WCrCN (I-4m2, tetragonal), at 4 GPa
functional: DFT-PBE
magnetic moment: 0.51 μB/atom

LaNdO3 (P3m1, trigonal), biaxially strained by -0.8% in the (0001) plane
functional: DFT (LDA)
magnetic moment: 0.60 μB/atom